otherwise H-terminated Si(001)-2×1, band of the symmetric Si-H stretch of SiH3 bonded to Si (one mode per cell) at the reacting site after the step SiH3CH3(g) → SiH3* + CH3* (at the two atoms of one dimer (bare Si and bare Si)), in-plane cell area of 2.4 nm² by rev-vdW-DF2 (remark: the product may have lower forms) -> bond length averaged over the stretching bonds 1.498 Å
2H-WS2 (P63/mmc) substitutionally doped with chlorine to 3.7×10²⁰ cm⁻³ (1% of the sulfur sites), bulk layered crystal, periodic neutral dopants, undoped r2SCAN+rVV10 lattice, site symmetry m, no SOC by r²SCAN on r²SCAN+rVV10 geometries (remark: not checked against measurements; another form is close in energy, and other methods may prefer it) -> M_tot per dopant 1 μB, Cl local moment 0.08 μB, spin magnetic moment on the atoms coordinating Cl 0.66 μB
hydroxylated (101) face of α-cristobalite SiO2 with 4.9 OH nm⁻² present as single silanols, band of the O-H stretch of weakly hydrogen-bonded OH bonded to Si (the lower in wavenumber of 2 such; 3 modes per cell) at the reacting site before the step O-H* + Si(nPr)(OMe)3 → O-Si(OMe)3* + C3H8, in-plane cell area of 1.6 nm² by PBEsol (remark: not checked against measurements; rough, from few k-points) -> infrared band strength per cell, summed over the two in-plane axes 1600 km/mol
substitutional Y on the Cu site in amorphous Cu50Zr50, averaged over sites by r2SCAN (remark: not checked against measurements; a learned potential made the glass) -> energy of substitution with Y and Cu chemical potentials taken from the bulk elements 1.56 eV
gaseous BCl(NEt2), name: chloro(diethylamido)boron by binary-encounter-Bethe (BEB) theory on G0W0 levels//ωB97X-D3(BJ) (remark: this method missed its lab check) -> maximum total electron ionization cross section σ_max 19.2 Å²
non-crystalline Ga-Zn oxide of metal composition Ga:Zn = 2:1, O atom (bonded to 2 Ga and 1 Zn; 2.65 Å from the defect) at interstitial H (charge +1; as a hydroxyl; nearest metals Ga at 2.4 Å, Zn at 2.5 Å, Ga at 2.6 Å, Ga at 3.0 Å and Ga at 3.1 Å) by r2SCAN (remark: such values missed their lab check; a learned potential made the glass) -> C_Q (e²qQ/h) of ¹⁷O 5.96 MHz, asymmetry parameter η of the electric field gradient tensor 0.32
gaseous TeMe2, name: dimethyltellurium by binary-encounter-Bethe (BEB) theory on G0W0 levels//ωB97X-D3(BJ) (remark: not checked against measurements) -> total electron impact ionisation cross-section at 8 eV 0.117 Å², total electron impact ionisation cross-section at 10 eV 0.921 Å², total electron impact ionisation cross-section at 12 eV 1.92 Å², total electron impact ionisation cross-section at 15 eV 3.53 Å², total electron impact ionisation cross-section at 20 eV 6.46 Å², total electron impact ionisation cross-section at 30 eV 10.1 Å²
transition state in the aqueous cleavage of the Si-Cl bond of Si(SiH3)3-Cl (a cluster model of silicon after a halogen's etch) by acid hydrolysis with H3O⁺, no further explicit waters, etchant at 1 mol/L, direct path with no adduct; at this point: Si-O forms, Si-Cl breaks and H transfer by ωB97M-V/SMD//B3LYP-D4 -> Wiberg bond order between the central Si and the leaving Cl 0.17, IAO partial charge of the central Si 0.31 e, IAO-derived partial atomic charge on the Cl being displaced -0.36 e, WBI(Si–O, forming) 0.11
the reactant complex of the gas-phase ligand exchange MoH(O)2Br + AlH3 → MoH2(O)2 + AlH2Br, singlet by r²SCAN-D4//ωB97X-D3(BJ) (remark: not checked against measurements) -> enthalpy relative to the separated reactants at 298 K -107.0 kJ/mol
gaseous Y(allyl)3⁻, doublet, anion of: tris(allyl)yttrium by ωB97X-D3(BJ) -> minimum center–ligand bond length r(Y–C) 2.502 Å, longest Y(center)–C(ligand) distance 2.629 Å, smallest allyl-Y-allyl angle 108 degrees, largest allyl-Y-allyl angle 127 degrees
the reaction AlClI2* → AlI2* + Cl* on Al/Cu-terminated θ-CuAl2(101) by r²SCAN+rVV10//rev-vdW-DF2 (remark: the same calculation in rev-vdW-DF2 missed its lab check) -> activation energy from the adsorbed reactant 0.20 eV, transition-state level on the energy profile, with the gas-phase reactant as zero -1.91 eV
a single Au adatom at a close-packed step of V(110) by transition-state theory on PBEsol (remark: the same calculation in r2SCAN+rVV10 missed its lab check on barriers; a lower route may have been missed) -> downhill hop rate across the step edge, per path, 25 °C 18 s⁻¹, downhill hop rate across the step edge, per path, 100 °C 2800 s⁻¹, downhill hop rate across the step edge, per path, 250 °C 850000 s⁻¹, downhill hop rate across the step edge, per path, 400 °C 2e+07 s⁻¹
F–H bond cleavage in HF* on Si-terminated tetragonal MoSi2(112) precovered to 9.7 F per nm², in-plane cell area 1.24 nm² by r²SCAN+rVV10//rev-vdW-DF2 (remark: the same calculation in rev-vdW-DF2 missed its lab check on clean surfaces' barriers; the surface itself rearranges; may include a further rebuilding of the surface) -> activation energy from the adsorbed reactant 0.68 eV, reverse E_a relative to isolated adsorbed products 1.46 eV, transition-state level on the energy profile, with the gas-phase reactant as zero 0.31 eV, TS energy shift, covered minus clean surface, gas-referenced 0.28 eV
rutile germanium oxide (P4_2/mnm), Al substituting for Ge complexed with F substituting for O, charge 0, atom: Al with 5 O at 1.82 to 1.90 Å and 1 F at 1.94 Å, part of the defect by HSE06 ΔSCF on r²SCAN geometries (remark: such values missed their lab check, which had only other elements) -> Al 2p binding energy minus that of aluminum substituting for germanium in charge state -1 0.75 eV
TiSi2 (Cmcm), dissolved Pd, rich limits set by the pure elements or spontaneous vacancies, ignoring other compounds by r2SCAN (remark: this method missed its lab check) -> Ti-rich equilibrium activation enthalpy of diffusion via V_Ti, with its most stable site as the zero of energy 10.55 eV, Ti-rich equilibrium activation enthalpy of diffusion via V_Si, with its most stable site as the zero of energy 1.41 eV, Si-rich equilibrium activation enthalpy of diffusion via V_Ti, with its most stable site as the zero of energy 7.02 eV, Si-rich equilibrium activation enthalpy of diffusion via V_Si, with its most stable site as the zero of energy 2.11 eV
Pca2₁ Hf0.75Zr0.25O2 with 12.5% Gd on cation sites, compensated by vacancies on 3.12% of O sites, zero stress, single Hf21Zr7Gd4O62 SQS, lowest-energy unconstrained switching path found, 32 f.u. reversed by HSE06 on r²SCAN+rVV10 geometries (remark: not checked against measurements; its saddle is one of uniform reversal) -> transition-state energy for polarization switching, relative to the initial polar state 35.3 meV per formula unit